## parallel GaS bilayer along the AbbA BccB → AbbA CaaC sliding path, anion sites in capitals, lowest plane first, at a biaxial strain of -4%
optB86b-vdW results
remark: the same calculation in r2SCAN+rVV10 missed its lab check
shear soliton width (Frenkel-Kontorova model): 4.84 nm

## bilayer WSSe along the AbA BcB → AbA CaC sliding path (bottom layer S-W-Se, top layer Se-W-S, read upward), out-of-plane pressure of 8 GPa, stacking labeled bottom to top, anions in uppercase
r²SCAN+rVV10 results
remark: this method missed its lab check
shear soliton width (Frenkel-Kontorova model): 2.28 nm

## AbBcA BaCcB → AbBcA CbAaC slide of an α-In2Se3-type Al2Se3 bilayer, upper layer fourfold side up, lower fourfold side down, atomic planes listed from the bottom, A/B/C for anions and a/b/c for cations
DFT (LDA) results
remark: the same calculation in r2SCAN+rVV10 missed its lab check
shear soliton width (Frenkel-Kontorova model): 4.65 nm

## bilayer MoSSe along the AbA BcB → AbA CaC sliding path (bottom layer Se-Mo-S, top layer S-Mo-Se, read upward), out-of-plane pressure of 2 GPa, stacking labeled bottom to top, anions in uppercase
rev-vdW-DF2 results
remark: the same calculation in r2SCAN+rVV10 missed its lab check; sensitive to the choice of valence shells
shear soliton width (Frenkel-Kontorova model): 2.82 nm

## antiparallel MgCl2 bilayer undergoing an interlayer translation from the AbC AcB to the AbC BaC registry, atomic planes listed from the bottom, A/B/C for anions and a/b/c for cations
r²SCAN+rVV10 results
remark: this method missed its lab check
shear soliton width (Frenkel-Kontorova model): 3.70 nm